First-principles data

Formula; Space group; System; Functional; Result
Ti3NbO8; C2/m, #12; +2.4% biaxial strain in the (001) plane; PBEsol; "E(ε) − E(0) 11.61 meV atom⁻¹; mean in-plane stress σ∥ (positive = tensile) 7.265 GPa"
GaInSeTe; Ima2, #46; -1% biaxial strain in the (001) plane; PBEsol; "E(ε) − E(0) 1.217 meV atom⁻¹; mean in-plane stress σ∥ (positive = tensile) -0.691 GPa"
ice VIII (H2O); I41/amd, #141; +1.8% shear strain between [110] and [001]; SevenNet-0+D3(BJ) (machine-learned potential); "E(ε) − E(0) 0.059 meV atom⁻¹; shear stress component 0.167 GPa"
ZrHfO4; Pmmn, #59; +0.5% uniaxial strain along [100]; LDA; "E(ε) − E(0) 0.187 meV atom⁻¹; uniaxial stress σ (positive in tension) 1.307 GPa"
rock-salt PbTe; Fm-3m; +0.8% biaxial strain in the (111) plane; PET-OMat-S (machine-learned potential); "E(ε) − E(0) 0.639 meV atom⁻¹; mean in-plane stress σ∥ (positive = tensile) 0.348 GPa"
CrMnB8; C2/m; +0.5% biaxial strain in the (001) plane; MACE-MPA-0 (machine-learned potential); "E(ε) − E(0) 0.654 meV atom⁻¹; mean in-plane stress σ∥ (positive = tensile) 2.751 GPa"
SnTaS4; -; sheet, +0.75% uniaxial strain in its plane, at right angles to a shortest lattice vector; CHGNet 0.3.0 (machine-learned potential); "E(ε) − E(0) 0.195 meV atom⁻¹; uniaxial stress as force per unit width (positive for tension) 0.182 N/m"
cubic LaAlO3; Pm-3m; +3% uniaxial strain along [001]; WC; "E(ε) − E(0) 8.041 meV atom⁻¹; uniaxial stress σ (positive in tension) 7.819 GPa"